* intermetallic Al₆Re (Cmcm), randomly located aluminum vacancy defects (V_Al), concentration 7% on the aluminum sublattice, 6.1 per 100 sites overall: DFT-PBEsol (remark: the perfect host distorts too; many defects may have changed form on relaxing; not fully relaxed) typical spacing from one rhenium atom to the closest other rhenium atom 4.47 Å, typical dNN(Re→Al) 2.51 Å, typical spacing from one aluminum atom to the closest other aluminum atom 2.65 Å